monoclinic ordered Ta₀.₅Nb₀.₅As (#7) by r2SCAN meta-GGA -> mean Ta–neighbor distance (6 nearest neighbors) 2.621 Å, mean Nb–neighbor distance (6 nearest neighbors) 2.623 Å
monoclinic V₂TaCrNb₂C₆ (#5) by DFT (PBEsol) (remark: not the ground state) -> mean Ta–neighbor distance (6 nearest neighbors) 2.176 Å, mean Cr–neighbor distance (6 nearest neighbors) 2.112 Å
M'-YTaO₄ by HSE06 hybrid DFT -> mean Ta–neighbor distance (6 nearest neighbors) 2.011 Å
monoclinic LuTaSe₄ (#15) by r2SCAN meta-GGA -> mean Ta–neighbor distance (6 nearest neighbors) 2.589 Å